crystal & system & method & remark & electron work function [eV] \\
\hline
TiSe2 (titanium selenide) & isolated sheet, with the lattice vectors of TiS2 & HSE06 & doubtful: this k-mesh is coarse for a metal & 5.18 \\
CaSnSe2Te & isolated sheet & rev-vdW-DF2 & doubtful & 5.63 \\